delafossite YCuO2 (space group R-3m, #166), +1% uniaxial strain parallel to [11-20] by r2SCAN -> lattice constant c 16.96 Å, mass density 4.976 g cm⁻³, mean nearest-neighbor separation 1.926 Å, shortest bond length from Y to its first coordination sphere 2.280 Å, maximum first-shell Y–neighbour separation r_max 2.290 Å, mean ε_trans -0.242 %; vs expt.: unstrained YCuO2 (delafossite, R-3m): a = 3.533, c = 17.136 Å
Ba2ZnO2Br2 (space group C2/m, #12), using the Sr2ZnO2Br2 cell parameters by DD-RSH-CAM -> calculated E_gap 6.89 eV
zircon-type LuVO4 (space group I41/amd) by vdW-DF2 (remark: doubtful: it includes the strain energy of another functional's geometry) -> formation enthalpy -3.41 eV atom⁻¹
GdGa3O6 (space group R3, #146), -1.2% uniaxial strain parallel to [0001] by PBEsol -> lattice parameter along the a axis 5.227 Å, lattice constant c 13.51 Å, mass density 7.206 g cm⁻³, mean nearest-neighbor separation 1.969 Å, shortest bond length from O to its first coordination sphere 1.922 Å, maximum first-shell O–neighbour separation r_max 2.194 Å